the reaction RuF* → Ru* + F* on Ru(0001) precovered with 11.8 O per nm², 1.02 nm² cell by rev-vdW-DF2 => stretched Ru-F bond length in the TS geometry (bond breaking) 2.17 Å, imaginary frequency of the transition state (magnitude, rigid slab) 49 cm-1, Q_ads^TS (Bader, net) 0.56 e, zero-point vibrational energy correction to the forward reaction barrier -0.01 eV
Si(100)-(2×1), with one Cl on each dimer atom, one impact of a neutral 15 eV Ar atom, incident along the normal, aimed at a point 0.1 Å from the highest atom, which is Cl, on a line that passes 0.10 Å from Cl 1.9 Å above the top and 0.67 Å from Si at the top, slab at 0 K, at the moment of the greatest force on the projectile by r²SCAN (remark: not checked against measurements; one trajectory, not a mean) => potential energy referenced to the undisturbed surface and a distant projectile 8.42 eV
I atom loss from gaseous FeI3 to form FeI2 by B2GP-PLYP-D3(BJ)//ωB97X-D3(BJ) (remark: not checked against measurements) => 0 K bond dissociation energy 1.22 eV
initially bare CoSi2(111), ending in a Si-Co-Si trilayer, after adsorbing 16.4 F per nm², removal of one surface atom as SiF4(g), in-plane supercell area: 1.10 nm2 by rev-vdW-DF2//r2SCAN+rVV10 (remark: not checked against measurements; a rebuilt layer, which a real surface needn't reach; an upper bound; r2SCAN+rVV10's magnetism here may be an artefact) => energy of removal at the most favourable site found, using surface ligands where any are needed 0.65 eV
a-In–Ga–Zn–O with cation ratio In:Ga:Zn = 1:3:2, Zn atom (bonded to 4 O at 1.88 to 2.04 Å), defect-free, melt-quenched sample 4 by HSE06 on r2SCAN geometries (remark: such values missed their lab check; a learned potential made the glass) => zinc-67 quadrupolar coupling C_Q -24.5 MHz
α-cristobalite SiO2(101) with 4.9 single silanols per nm², gain peak (mostly the symmetric C-H stretch of CH3 bonded to Ga) in the infrared difference spectrum (after less before, reacting groups only, field normal to the surface, 20 cm-1 line width) of the step O-H* + GaMe3 → O-GaMe2* + CH4, 1.6 nm² cell by r2SCAN+rVV10 (remark: such values missed their lab check in r2SCAN+rVV10; the product may have lower forms) => harm. freq. 3026 cm-1
a-In–Ga–Zn–O with cation ratio In:Ga:Zn = 5:1:6, In atom (neighbours O at 2.10, 2.12, 2.20, 2.35, 2.37 and 2.39 Å; nearest metal Zn at 3.06 Å; 5.04 Å from the defect) at interstitial H (charge 0; as H on metal; nearest metals Zn at 1.7 Å, Zn at 1.8 Å, Ga at 2.9 Å, In at 3.0 Å and Zn at 3.1 Å) by r²SCAN (remark: a learned potential made the glass; the structure isn't a minimum in HSE06; this form is never the stable one in HSE06) => s-projected atomic spin population (PAW sphere) -0.002 electrons, l = 1 projected spin population in the atom's PAW augmentation sphere -0.001 electrons, d-projected spin population within the atomic PAW sphere 0.001 electrons
alpha-Al2O3 [R-3c], interstitial B by r2SCAN with HSE06 band edges (remark: a lower state may be missing) => ZPL position for hole capture by a center of charge +1 4.76 eV, relaxation energy for hole capture in charge state +1 1.75 eV, mean phonon energy ħω for hole capture at q = +1 112 meV, classical hole capture barrier from the configuration coordinate diagram (initial charge +1) 1.30 eV, 300 K emission peak width (FWHM) for capture of a VBM hole by the +1 charge state 1.05 eV
the reaction CH3OH* → CH2OH* + H* on Mo(110) precovered with 7.1 F per nm², 1.12 nm² cell by harmonic transition-state theory on RPBE//rev-vdW-DF2 (remark: the barrier may be too high, as the path starts above the reactants' lowest state; the layer rearranges into a higher form than its reference, and a lower one may exist; any barrier to entering the layer is left out) => decadic logarithm of the reactive sticking coefficient at 300 °C in the absence of blocking by the layer -12.9
the gas-phase dissociative ionization e⁻ + SnCl2(OMe2) → SnCl2 + Me2O⁺ + 2 e⁻ by PBE0-D3(BJ)//ωB97X-D3(BJ) (remark: not checked against measurements) => 0 K thermochemical threshold energy 10.29 eV
polar o-phase (Pca21) ZrO2 (011) film with 8 layers of metal ions and vacuum on both sides, polar c axis, OH⁻ groups added to the positive face and H⁺ ions to the negative face, 1 of each per 38 Å² surface cell by r2SCAN+rVV10 (remark: not checked against measurements) => average bond length d_avg in cation layer 7 counted from the face on the positive side of the polarization 2.154 Å, average bond length d_avg in cation layer 8 counted from the face on the positive side of the polarization 2.095 Å
amorphous InGaZnO4, O atom (bonded to 2 In and 2 Zn; 2.07 Å from the defect) at interstitial H (charge -1; as a hydroxyl; nearest metals Ga at 2.4 Å, Ga at 2.6 Å, Zn at 2.9 Å, In at 2.9 Å and Zn at 3.0 Å) by r²SCAN (remark: such values missed their lab check; a learned potential made the glass; it may ionize in a larger cell; metals trap two of the electrons, and in HSE06 such forms are almost never as stable as charge +1; includes a lasting rearrangement of the glass) => C_Q(¹⁷O) 2.21 MHz, η (EFG) 0.52
HfO2:(In,Nb) in the polar Pca2₁ phase, on 12.5% and 12.5% of cation sites respectively, 0 GPa, one Hf24In4Nb4O64 quasirandom supercell, lowest of the unconstrained ferroelectric switching paths found, 32 formula units by HSE06 on r2SCAN+rVV10 geometries (remark: not checked against measurements; the saddle is unconfirmed) => ferroelectric switching barrier 8.4 meV per formula unit
gas-phase reaction SiEtCl3 → SiCl3 + Et by CCSD(T)//PBE0-D3(BJ) => BDE at 298 K 380.5 kJ mol⁻¹
W (110), bare, reaction [CH2O]* + Mo(cht)(CO)3 → [CH2O]Mo(cht)(CO)2* + CO (Mo(cht)(CO)3 = tricarbonyl(cycloheptatriene)molybdenum) at a full inhibitor layer of trimethoxy(propyl)silane (bound by Si(nPr)(OMe)3 → SiC5H13O2* + CH2O* + ½ H2; 2.0 per nm²), 1.48 nm² periodic slab model by rev-vdW-DF2//r2SCAN+rVV10 (remark: not checked against measurements; the separated products may be too high) => reaction energy to the fully separated products, referenced to the separated reactants 1.43 eV
amorphous In-Ga-Zn oxide (In:Ga:Zn = 2:3:1), O atom (bonded to 1 In and 2 Ga; 2.83 Å from the defect) at an O vacancy (charge 0; the missing O was bonded to 1 In and 2 Ga; nearest metals Ga at 1.5 Å, Ga at 1.5 Å, In at 2.3 Å, Ga at 2.7 Å and Ga at 3.5 Å) by r²SCAN (remark: such values missed their lab check; a learned potential made the glass; the sign means little, as η is near 1) => C_Q(¹⁷O) 3.72 MHz, η (EFG) 1
trisilylamine adsorbed on bare TiN(100), coverage 0.86 per nm², intact by r2SCAN+rVV10 (remark: at best metastable, as a reacted form is lower in r2SCAN+rVV10) => substrate deformation energy E_def,sub 0.40 eV, energy cost of distorting the adsorbate from its free geometry to its adsorbed geometry 2.67 eV, interaction energy of the strained adsorbate and surface in the distortion/interaction analysis -4.97 eV, nonlocal vdW term of the adsorption energy -0.65 eV
uncoated Cu2O(111) substrate, ordered monolayer of the phosphonic acid C6H2F5O3P (R-PO(OH)2 → RPO3H* + H*, R = pentafluorophenyl, H* on a surface anion), coverage 2.15 molecules nm⁻², 2 per surface cell by rev-vdW-DF2 (remark: this kind of calculation missed its lab check; a non-stoichiometric surface may be more stable; a proton has passed between the heads, so the equation gives their average form; includes a rearrangement of the surface) => film thickness from the topmost atom of the uncoated substrate to the topmost atom of the monolayer, ignoring hydrogen 7.3 Å
isolated neutral Fe–Ba diatomic system, most stable electronic state found, E = 0 for the dissociated atoms by scalar-relativistic Hartree-Fock (remark: not checked against measurements) => interaction energy at a separation of 0.7 Å 682.4 eV, interaction energy at a separation of 0.8 Å 416.6 eV, interaction energy at a separation of 0.9 Å 254.0 eV, interaction energy at a separation of 1 Å 157.8 eV, interaction energy at a separation of 1.1 Å 101.0 eV, interaction energy at a separation of 1.2 Å 66.59 eV
reaction W((CH3)3CN)* → W(CH3C(CH2)(CH3)N)* + H* on Si-terminated tetragonal WSi2(112) by harmonic transition-state theory on rev-vdW-DF2 (remark: this method missed its lab check on barriers) => log10 of the forward rate constant in s⁻¹ at 200 °C -5.9, log10 of the forward rate constant in s⁻¹ at 300 °C -2.8, log10 of the forward rate constant in s⁻¹ at 400 °C -0.6, common logarithm of the rate constant of the back reaction in s⁻¹ per site, at 300 °C and unit coverages -3.9
F-43m InAs containing 5.6×10²⁰ cm⁻³ of Si_As defects (3.12% of As sites), periodic dopant array, charge state q = 0, cell fixed to the undoped r2SCAN+rVV10 lattice, no SOC by r²SCAN (remark: the same calculation in HSE06 missed its lab check) => increase in the optical gap ΔE_g,opt 0.395 eV, hole optical mass 0.471 m₀, plasma energy E_p without background dielectric screening 1.28 eV
a-In–Ga–Zn–O with cation ratio In:Ga:Zn = 1:1:4, O atom (neighbours Ga at 1.81 Å (which has 4 O), Zn at 1.94 Å (4 O), Ga at 1.98 Å (4 O); 2.94 Å from the defect) at an O vacancy (charge 0; the missing O was bonded to 1 In, 1 Ga and 2 Zn; nearest metals Ga at 1.6 Å, Zn at 1.7 Å, In at 2.4 Å, Zn at 2.6 Å and Zn at 3.3 Å), broadened by 1 eV, energy scale aligned to the experimental peak of ZnO by r2SCAN with a full core hole (remark: such values missed their lab check; a learned potential made the glass) => photon energy at which the O K-edge absorption cross section first reaches 0.25 Mb 531.89 eV, center of mass of the O K-edge XAS spectrum between 528 and 548 eV 538.83 eV, O K-edge XAS peak position (1st of 3 peaks) 533.9 eV, O K-edge photoabsorption peak location (no. 2 of 3) 537.4 eV, oxygen K-edge NEXAFS peak position (3rd peak out of 3) 545.6 eV
Cu [Fm-3m], aluminum atoms randomly occupying copper lattice sites, defect-to-lattice-site ratio 2.9:100 by r2SCAN on PBEsol geometries => electronic density of states at the Fermi energy, N(E_F) 0.28 states/(eV atom)
the gas-phase dissociative ionization e⁻ + Co(SiH3)(CO) → Co(CO) + SiH3⁺ + 2 e⁻ by B2GP-PLYP-D3(BJ)//ωB97X-D3(BJ) (remark: not checked against measurements) => 0 K thermochemical threshold energy 10.93 eV